{"compound": "monoclinic TaW3S4Se4", "space_group": "Cm", "system": "substitutional Sb on the Se site (site 4 of 4), 1 in 8", "method": "r²SCAN+D3(BJ)", "density of states within about 0.4 eV of the Fermi level [states/eV per atom]": 0.231}
{"compound": "tetragonal TiNbRuAl5", "space_group": "P4/mmm", "method": "HSE", "density of states within about 0.4 eV of the Fermi level [states/eV per atom]": 0.495}
{"compound": "tetragonal Ca2Zn3GaGe4", "space_group": "P-4m2", "system": "neutral antisite Zn on the Ge sublattice (site 3 of 3), 30-atom cell", "method": "r²SCAN+D3(BJ)-ATM", "density of states within about 0.4 eV of the Fermi level [states/eV per atom]": 0.248}
{"compound": "orthorhombic W4ZrTiMo2S16", "space_group": "Amm2", "method": "GFN1-xTB (tight binding)", "remark": "doubtful: it relaxed to a cell whose proportions differ from the given one's by over 8%", "density of states within about 0.4 eV of the Fermi level [states/eV per atom]": 0.395, "energy of mixing from W2TiMoS8 and W2ZrMoS8 in the Pmm2 structure [meV/atom]": 1.350}
{"compound": "Sc4Ru2ZnGa", "space_group": "R-3m", "system": "Ag substituting for Zn, 1 in 4", "method": "SG4", "density of states within about 0.4 eV of the Fermi level [states/eV per atom]": 0.576}
{"compound": "triclinic Pt10SeS7", "space_group": "P1", "method": "r²SCAN", "density of states within about 0.4 eV of the Fermi level [states/eV per atom]": 0.289, "energy of mixing from Pt5Se4 and Pt5S4 in the P21/c structure [meV/atom]": 3.716}
{"compound": "ZrTi2AgN", "space_group": "P4/mmm", "method": "DFT-LDA", "density of states within about 0.4 eV of the Fermi level [states/eV per atom]": 0.833}
{"compound": "tetragonal Cr4Ga", "space_group": "I4/m", "system": "substitutional vanadium on the Cr site, 5% V", "method": "HSE", "remark": "doubtful: the average over energy may be far from the value at the Fermi level itself, and can even change the other way", "density of states within about 0.4 eV of the Fermi level [states/eV per atom]": 0.430}
{"compound": "tetragonal HfTiCu2Ge4", "space_group": "P4mm", "system": "neutral Hf-site vacancy, 32-atom cell", "method": "r²SCAN", "density of states within about 0.4 eV of the Fermi level [states/eV per atom]": 0.402}
{"compound": "monoclinic CuMn2Sn2", "space_group": "P2/c", "system": "substitutional Sb on the Sn site (6-fold site), 1 in 12", "method": "GGA-PBEsol", "density of states within about 0.4 eV of the Fermi level [states/eV per atom]": 0.612, "spin polarisation near the Fermi level [%]": -5.69, "net spin moment of the cell [μB]": 26.1, "largest spin moment on one atom [μB]": 2.519}
{"compound": "theta-Al2Cu", "space_group": "I4/mcm", "system": "Mn substituting for Cu, 6.25% Mn", "method": "r²SCAN", "density of states within about 0.4 eV of the Fermi level [states/eV per atom]": 0.346, "spin polarisation near the Fermi level [%]": 0.00, "net spin moment of the cell [μB]": 3.373, "largest spin moment on one atom [μB]": 2.938}
{"compound": "trigonal NbSn4S6Se4", "space_group": "P3m1", "system": "substitutional Cl on the S site (site 2 of 6), 1 in 24", "method": "r²SCAN+D3(BJ)", "density of states within about 0.4 eV of the Fermi level [states/eV per atom]": 0.238}
{"compound": "orthorhombic W3MoSi8", "space_group": "Cmmm", "system": "neutral W-site vacancy (site 1 of 2), 24-atom cell", "method": "GGA-PBEsol", "density of states within about 0.4 eV of the Fermi level [states/eV per atom]": 0.215}
{"compound": "monoclinic Ba6In2O", "space_group": "P21/c", "system": "neutral N at an interstitial site, 36-atom cell", "method": "HISS", "density of states within about 0.4 eV of the Fermi level [states/eV per atom]": 0.817}
{"compound": "hexagonal Ca3As2P", "space_group": "P-62m", "system": "substitutional Sc on the Ca site (site 2 of 2), 1 in 18", "method": "GGA-PBEsol", "density of states within about 0.4 eV of the Fermi level [states/eV per atom]": 0.150}
{"compound": "SrPdRhGe2", "space_group": "I-4m2", "system": "neutral Sr vacancy, 25-atom cell", "method": "r²SCAN+rVV10", "density of states within about 0.4 eV of the Fermi level [states/eV per atom]": 0.544}